According to AMSET without the carriers' screening of phonons (r2SCAN's bands fitted to HSE06's, with spin-orbit coupling), chalcopyrite zinc germanium arsenide (temperature: 600, bands: hse06, carriers: electrons, doping: 19) has an intrinsic electron–polar-phonon scattering rate at 600 K of 6.5 per ps and a Seebeck coefficient calculated with AMSET at 600 K and an electron concentration of 10¹⁹ cm⁻³ of -121 uV/K.